crystal, space group, method, direct absorption edge (α = 1 μm⁻¹) [eV], calculated absorption edge offset above E_g [eV], direct absorption edge (α = 10 μm⁻¹) [eV], absorption coefficient at 589 nm from direct transitions [per μm], η_max of an ideal 0.5 μm thick solar cell (direct transitions only) [%]
barium magnesium nickel fluoride (BaMgNiF6), P-31c, r²SCAN+U shifted to the HSE06 gap, 6.60, 0.03, 8.25, 0.00, 0.0